Compound & Symmetry & Method & Result & measured \\
\hline
RhNiMo & #44 & r2SCAN & unscreened Drude plasma frequency ħω_p 5.98 eV; minimum Drude plasma frequency over polarization directions 4.31 eV; lowest plasmon energy ħω_pl 12.01 eV; plasmonic FOM (−Re ε/Im ε) at 633 nm 0.06; α$_s$ (opaque sample) 33 %; light transmittance τ$_v$ of a 10 nm layer 10 % & - \\
TcZr$_2$ & #63 & r2SCAN & volume-specific absorption cross-section σ$_{abs}$/V of a small sphere in H₂O (400–700 nm) 9.9 μm²/μm³; volume-specific absorption cross-section σ$_{abs}$/V of a small sphere in H₂O (700–1350 nm) 5.2 μm²/μm³ & - \\
Ga$_2$Ag$_2$Mg & #166 & r2SCAN & maximum ρλ over the transport axes 11.9 ×10⁻¹⁶ Ω m² & - \\
MnS$_2$ & #12 & r2SCAN+rVV10 & principal EFG component V$_{zz}$ at the Mn site -0.55 ×10²¹ V/m²; (V$_{xx}$ − V$_{yy}$)/V$_{zz}$ at the Mn site 0.98; abs(C$_Q$) for Mn 4.35 MHz; position of the highest-frequency peak in the manganese NQR spectrum 1.16 MHz & - \\
YHo$_3$Na$_4$Se$_8$ & #166 & r2SCAN+rVV10 shifted to the HSE06 gap & long-wavelength limit of the optical refractive index n$_∞$ 2.36; electronic contribution to the dielectric constant 5.59; refractive index at 589 nm 2.52; Δn (long-wavelength limit) 0.128; birefringence value (Δn) at λ = 589 nm 0.175; direct optical absorption onset E$_{onset}$ at 1 μm⁻¹ 3.61 eV & - \\
GaCd$_2$Ca$_3$ & #164 & r2SCAN & bare plasma frequency ω$_{pl}$ 5.32 eV; rms electron group velocity at E$_F$ 7.50 ×10⁵ m/s; bulk resistivity × electron mean free path 14.0 ×10⁻¹⁶ Ω m²; ħω_p,min 5.31 eV; plasma frequency along the direction where it is highest 5.33 eV; ρ$_{0λ}$ along the best axis 13.8 ×10⁻¹⁶ Ω m² & - \\
Fe$_2$AgCsI$_8$ & #147 & r2SCAN+U+rVV10 & formation energy from the elements -0.54 eV per atom & - \\
V$_2$Ta$_2$TiB$_6$ & #65 & r2SCAN & N(E$_F$) including spin-orbit coupling 0.19 per eV per atom; E$_{coh}$ with spin-orbit coupling 6.94 eV per atom & - \\
PdMgBi$_2$O$_6$ & #14 & r2SCAN & m$_e$* along c 0.83 m0; effective mass of electrons along the crystallographic b axis 1.1 m0; electron effective mass perpendicular to the bc plane 1.1 m0 & - \\
Hg$_2$TlCsCl$_6$ & #15 & r2SCAN+rVV10 & theoretical energy band gap 2.73 eV & - \\
RuTaSb & #216 & r2SCAN & n(Sb 5p) per atom summed over filled states 3.5; band center ε_5p − E$_{VBM}$ of occupied Sb states -3.68 eV & - \\
CaSiP$_2$ & #15 & r2SCAN & hole effective mass at 2 degrees from the direction perpendicular to the bc plane 1.8 m0; m$_h$* along b 1.9 m0; m$_h$ at 2° to [001] 4.4 m0 & - \\
HfBiS$_3$ & #62 & r2SCAN+rVV10 & formation energy from the elements -1.09 eV per atom & - \\
TiMg$_4$Sc$_5$ & #123 & r2SCAN & N_3d(E$_F$) of Sc in states/(eV·Sc atom) 1.03; N_3d(E$_F$) of Ti in states/(eV·Ti atom) 1.18 & - \\
CrSc$_2$Rb$_3$Te$_6$ & #12 & r2SCAN+rVV10 & effective hole mass parallel to a 0.32 m0; m$_h$* along b 0.34 m0; hole effective mass m$_h$* normal to the (001) plane 3.5 m0 & - \\
Zn$_8$CuPt$_2$ & #71 & r2SCAN & volume-specific absorption cross-section σ$_{abs}$/V of a small sphere in H₂O (400–700 nm) 18 μm²/μm³; volume-specific absorption cross-section σ$_{abs}$/V of a small sphere in H₂O (700–1350 nm) 3.2 μm²/μm³ & - \\
Cs3La2YSe6 & C2/m & r2SCAN+rVV10 shifted to the HSE06 gap & long-wavelength limit of the optical refractive index n$_∞$ 2.24; electronic contribution to the dielectric constant 5.03; refractive index at 589 nm 2.38; Δn (long-wavelength limit) 0.079; birefringence value (Δn) at λ = 589 nm 0.109; ν$_d$ 11 & - \\
PdCu$_2$Tl$_3$F$_9$ & #164 & HSE06 & theoretical direct gap E$_g$^dir 2.86 eV & - \\
In$_4$ZnMg$_2$Sr & #166 & r2SCAN & interband imaginary permittivity ε″ at 3 eV 9.1; interband imaginary permittivity ε″ at 5 eV 2.0 & - \\
GaRhHf$_4$ & #97 & r2SCAN & average Bader volume of Hf 18.3 Å^3; average Bader volume of Rh 22.6 Å^3; average Bader volume of Ga 19.8 Å^3 & - \\
CuIr$_3$Rh$_2$ & #15 & r2SCAN & Fermi-level density of states 1.16 per eV per atom & - \\
Ir$_2$VTa & #123 & r2SCAN & unscreened Drude plasma frequency ħω_p 4.96 eV; lowest plasmon energy ħω_pl 14.07 eV; α$_s$ (opaque sample) 42 %; light transmittance τ$_v$ of a 10 nm layer 18 %; average interband ε₂ between 800 and 2500 nm 31 & - \\
NiSr$_2$P$_2$ & #12 & r2SCAN & elastic stiffness constant C$_{44}$ 36.5 GPa; elastic stiffness constant C$_{55}$ 54.3 GPa; elastic stiffness constant C$_{66}$ 34.8 GPa; elastic stiffness constant C$_{15}$ -5.0 GPa; elastic stiffness constant C$_{25}$ 6.3 GPa; elastic stiffness constant C$_{35}$ -4.9 GPa & - \\
LaTe$_3$ & #63 & r2SCAN+rVV10 & interband imaginary permittivity ε″ at 0.5 eV 33; interband imaginary permittivity ε″ at 0.75 eV 24; interband imaginary permittivity ε″ at 1 eV 8.4; interband imaginary permittivity ε″ at 1.25 eV 4.5; interband imaginary permittivity ε″ at 1.5 eV 2.9; interband imaginary permittivity ε″ at 2 eV 2.0 & - \\
Ti$_4$GeN$_2$S & #187 & r2SCAN & maximum ρλ over the transport axes 26.2 ×10⁻¹⁶ Ω m² & - \\
Sn$_4$Mg$_7$Ca$_3$ & #12 & r2SCAN & n(Sn 5s) per atom summed over filled states 1.7; tin 5s band centre (filled states only, Fermi level at zero) -7.51 eV; n(Sn 5p) per atom summed over filled states 4.5; tin 5p band centre (filled states only, Fermi level at zero) -2.19 eV & - \\
CuPtCa$_2$ & #11 & r2SCAN & volume-specific absorption cross-section σ$_{abs}$/V of a small sphere in H₂O (400–700 nm) 24 μm²/μm³; volume-specific absorption cross-section σ$_{abs}$/V of a small sphere in H₂O (700–1350 nm) 8.3 μm²/μm³ & - \\
PtAg6Au5 & C2/m & r2SCAN & volume-specific absorption cross-section σ$_{abs}$/V of a small sphere in H₂O (400–700 nm) 33 μm²/μm³; volume-specific absorption cross-section σ$_{abs}$/V of a small sphere in H₂O (700–1350 nm) 2.4 μm²/μm³ & - \\
C$_{11}$H$_{12}$Cl$_2$N$_2$OS$_2$ & #2 & r2SCAN+rVV10 & n(N 2p) per atom summed over filled states 3.2; band center ε_2p − E$_{VBM}$ of occupied N states -4.29 eV; n(S 3p) per atom summed over filled states 3.8; band center ε_3p − E$_{VBM}$ of occupied S states -2.96 eV; n(Cl 3p) per atom summed over filled states 5.0; band center ε_3p − E$_{VBM}$ of occupied Cl states -3.60 eV & - \\
Al$_8$Rh$_2$Ge & #12 & r2SCAN & unscreened Drude plasma frequency ħω_p 4.57 eV; minimum Drude plasma frequency over polarization directions 4.13 eV; lowest plasmon energy ħω_pl 17.65 eV; α$_s$ (opaque sample) 40 %; light transmittance τ$_v$ of a 10 nm layer 13 %; hyperbolic bandwidth 0.00 eV & - \\
Ni$_6$CaB$_4$ & #164 & r2SCAN & n(Ni 3d) per atom summed over filled states 8.8; nickel 3d band centre (filled states only, Fermi level at zero) -2.08 eV; n(B 2p) per atom summed over filled states 2.9; boron 2p band centre (filled states only, Fermi level at zero) -4.29 eV & - \\
wurtzite LiCl & - & HSE06 & theoretical energy band gap 7.35 eV & LiCl (NaCl structure, Fm-3m): band gap 9.5 eV (approximate value) \\